Computed values

* CoFeO$_3$ in R$\bar{3}$: PBE density 5.69 g/cm³, energy above competing phases 67 meV/atom, cohesive energy 4.95 eV/atom
* RbMnN$_2$ in Fd$\bar{3}$m: r2SCAN density 4.45 g/cm³, energy above competing phases 21 meV/atom, cohesive energy 3.73 eV/atom, states at Fermi level 0.43 per eV per atom
* Na3NiCoMnO6 in Cm: r²SCAN+U density 4.75 g/cm³
* α-CuAlCl$_4$: r²SCAN+rVV10 density 2.75 g/cm³, energy above competing phases 7 meV/atom, cohesive energy 3.63 eV/atom
* MnVN$_2$ in C2/m: r2SCAN density 5.96 g/cm³, energy above competing phases 107 meV/atom, cohesive energy 5.23 eV/atom, states at Fermi level 0.38 per eV per atom
* Li$_2$MgGeO$_4$ in P2/c: r2SCAN density 4.15 g/cm³, energy above competing phases 30 meV/atom, cohesive energy 4.84 eV/atom
* Sc$_2$CBr$_2$ in P$\bar{3}$m1: r²SCAN+rVV10 density 4.37 g/cm³, energy above competing phases -56 meV/atom, cohesive energy 5.35 eV/atom
* (SBrF$_2$)(BF$_4$) in Cm: r²SCAN+D3 density 2.70 g/cm³
* VO in Pbcm: r²SCAN+U density 5.57 g/cm³, energy above competing phases 363 meV/atom; vs experimental value: VO (rock-salt, Fm-3m): density = 5.55 g/cm³ (298 K, highly defective lattice with vacancies, pyknometry)
* KRh$_2$Te$_2$ in I4/mmm, no spin: r2SCAN density 6.61 g/cm³, cohesive energy 3.78 eV/atom, states at Fermi level 0.86 per eV per atom
* CsPdAuCl$_6$ in F$\bar{4}$3m: r²SCAN+rVV10 density 4.49 g/cm³, energy above competing phases 122 meV/atom, cohesive energy 2.80 eV/atom, states at Fermi level 0.24 per eV per atom
* NaNi$_4$P$_3$ in P4/mmm: r2SCAN density 5.69 g/cm³, energy above competing phases 2 meV/atom, cohesive energy 4.29 eV/atom, states at Fermi level 0.58 per eV per atom
* BaPbFe2O5 in Imma: r2SCAN density 7.30 g/cm³, cohesive energy 5.10 eV/atom
* Rb$_2$Hf(BO$_3$)$_2$ in R$\bar{3}$m: r2SCAN density 5.12 g/cm³, energy above competing phases -32 meV/atom, cohesive energy 6.23 eV/atom
* ThIn in Pm$\bar{3}$m: r2SCAN density 9.80 g/cm³, cohesive energy 4.44 eV/atom, states at Fermi level 0.741 per eV per atom
* Na$_3$Co$_2$O$_4$ in C2/c: r2SCAN density 3.82 g/cm³, energy above competing phases 54 meV/atom, cohesive energy 4.10 eV/atom
* CuMnCr$_2$O$_6$ in P1: r2SCAN density 5.51 g/cm³, energy above competing phases 26 meV/atom, cohesive energy 5.06 eV/atom, states at Fermi level 0.10 per eV per atom
* Y3Rh in Pnma: PBE density 5.65 g/cm³, energy above competing phases -6 meV/atom, cohesive energy 5.08 eV/atom, states at Fermi level 1.30 per eV per atom
* LiAgF6 in Fm-3m: PBE density 3.00 g/cm³, energy above competing phases 31 meV/atom, cohesive energy 2.66 eV/atom
* GaHfTe in P4/nmm: PBE density 9.59 g/cm³, energy above competing phases 85 meV/atom, cohesive energy 4.37 eV/atom, states at Fermi level 0.48 per eV per atom
* TaVP in Pnma: r2SCAN density 10.55 g/cm³, cohesive energy 6.25 eV/atom, states at Fermi level 0.572 per eV per atom
* CsPdMoF$_6$ in Imma: r2SCAN density 4.64 g/cm³, cohesive energy 4.09 eV/atom
* Sr$_2$CO$_4$ in P$\bar{3}$m1: r2SCAN density 4.61 g/cm³, energy above competing phases 184 meV/atom, cohesive energy 5.65 eV/atom
* LaOI$_2$ in C2/m: r²SCAN+rVV10 density 5.58 g/cm³, cohesive energy 4.79 eV/atom
* SrMnP$_2$ in Amm2: r2SCAN density 3.94 g/cm³, cohesive energy 3.93 eV/atom
* LiOCN in R3m: r2SCAN density 1.88 g/cm³, energy above competing phases 102 meV/atom, cohesive energy 5.27 eV/atom
* Rb$_3$V$_2$F$_9$ in R3m: r²SCAN+U density 3.75 g/cm³, energy above competing phases 38 meV/atom
* InSnTe in P$\bar{3}$m1: r²SCAN+rVV10 density 5.57 g/cm³, energy above competing phases 16 meV/atom, cohesive energy 3.12 eV/atom
* Ti$_4$CrBeTe$_2$ in I4/mcm: r2SCAN density 6.34 g/cm³, energy above competing phases 135 meV/atom, cohesive energy 4.17 eV/atom, states at Fermi level 0.66 per eV per atom
* Re$_6$CoB$_2$ in Pbcn: r2SCAN density 18.33 g/cm³, energy above competing phases 106 meV/atom, cohesive energy 7.02 eV/atom, states at Fermi level 0.64 per eV per atom
* Cs$_2$CuF$_4$ in Cmce: r2SCAN density 4.92 g/cm³, energy above competing phases -39 meV/atom, cohesive energy 3.80 eV/atom
* NaPb$_3$ in P6$_3$/mmc: LDA density 9.73 g/cm³, states at Fermi level 0.43 per eV per atom